First-principles data

Within SCAN, SnGeO4 (No. 47) is found to have a formation energy of -1.81 eV per atom.
Mo4S2Se3Te3 (Pm) was studied in DFT-PBE (remark: doubtful: it includes the strain energy of another functional's geometry), where its formation energy equals -0.43 eV per atom.
Within DFT-PBEsol, monoclinic InGaO3 (C2/m) (remark: doubtful: it includes the strain energy of another functional's geometry) is found to have a formation energy of -1.81 eV per atom.
A free-standing 2D crystal of Hf4S5Se3 (No. 8) (1 ML) was studied in r²SCAN+D3(BJ), where its formation energy equals -1.69 eV per atom.
GaAlSeS2 (No. 8) was studied in DFT-PBEsol, where its formation energy equals -0.77 eV per atom.
Within DFT-PBE, Ge2TiSiN4O2 (No. 1) (remark: doubtful: it includes the strain energy of another functional's geometry) is found to have a formation energy of -1.04 eV per atom.
Within PET-OMat-S (machine-learned potential), SnPb2SiCGe3 (No. 38) is found to have a formation energy of 0.47 eV per atom.
WMoSe2Te2 (No. 44) was studied in DFT-PBE (remark: doubtful: it includes the strain energy of another functional's geometry), where its formation energy equals -0.33 eV per atom.
Ge4BiSb3Se10 (No. 6) was studied in DFT (LDA) (remark: doubtful: it includes the strain energy of another functional's geometry), where its formation energy equals -0.21 eV per atom.
Y3BiCl12 (No. 229) was studied in DFT (LDA), where its formation energy equals -2.13 eV per atom.
Within DFT-PBE, K3B2Ta2NbO12 (No. 38) (remark: doubtful: it includes the strain energy of another functional's geometry) is found to have a formation energy of -2.59 eV per atom.
Within DFT (LDA), CoPtGeSi (No. 6) (remark: doubtful: it includes the strain energy of another functional's geometry) is found to have a formation energy of -0.52 eV per atom.
MoSeTe (No. 186) was studied in PET-OMAD-S+D3(BJ) (machine-learned potential), where its formation energy equals -0.46 eV per atom.
Within DFT-PBEsol, HfTiSi2 (No. 26) is found to have a formation energy of -0.85 eV per atom.
Hf4Zr2TiIrSi8 (No. 6) was studied in AM05 (remark: doubtful: it includes the strain energy of another functional's geometry), where its formation energy equals -0.82 eV per atom.
Within DFT-PBE, Rb4IrAuC4 (No. 164) is found to have a formation energy of 0.11 eV per atom.
A free-standing 2D crystal of CdHgCl4 (No. 12) (1 ML) was studied in PET-OMat-S+D3(BJ) (machine-learned potential), where its formation energy equals -1.03 eV per atom.
Within revPBE, In2Ga2AsN3 (No. 42) (remark: doubtful: it includes the strain energy of another functional's geometry) is found to have a formation energy of 0.02 eV per atom.
Within PBE+D3(BJ), FeCoO4 (No. 10) is found to have a formation energy of -0.98 eV per atom.
Within PET-OMAD-S (machine-learned potential), Hf3S2Se2Te2 (No. 12) (remark: doubtful: it includes the strain energy of another functional's geometry) is found to have a formation energy of -1.24 eV per atom.
Within MACE-MPA-0+D3(BJ) (machine-learned potential), antifluorite Li2S (Fm-3m) is found to have a formation energy of -1.47 eV per atom. Experimentally, it has a formation enthalpy of -446.6 kJ/mol (298 K).
ScCuS2 (No. 156) was studied in SevenNet-0+D3(BJ) (machine-learned potential), where its formation energy equals -1.41 eV per atom.
Within PET-OMat-S (machine-learned potential), a free-standing 2D crystal of NbSe2 (No. 194) (1 ML) (remark: doubtful: it includes the strain energy of another functional's geometry) is found to have a formation energy of -0.84 eV per atom.
Ru3Ga (I4/mmm) was studied in DFT-PBEsol, where its formation energy equals 0.02 eV per atom.
Within PET-OMat-S (machine-learned potential), chalcopyrite Ga2PAs (I-42d) is found to have a formation energy of -0.37 eV per atom.
Ga4LuIn3O12 (No. 146) was studied in SevenNet-l3i5 (machine-learned potential), where its formation energy equals -1.85 eV per atom.
Ti2NbCN2 (No. 71) was studied in SevenNet-l3i5 (machine-learned potential), where its formation energy equals -1.28 eV per atom.
SiGe (No. 156) was studied in SevenNet-0 (machine-learned potential), where its formation energy equals -0.02 eV per atom.
Within DFT-PBE, GaB3P4 (P-43m) is found to have a formation energy of -0.20 eV per atom.
Mg2ZnO3 (No. 71) was studied in PW91, where its formation energy equals -2.39 eV per atom.
Within PBE+rVV10L, NbMoSe4 (No. 51) (remark: doubtful: it includes the strain energy of another functional's geometry) is found to have a formation energy of -0.74 eV per atom.
Within DFT-PBE, HfCoNiSi2 (No. 119) is found to have a formation energy of -0.74 eV per atom.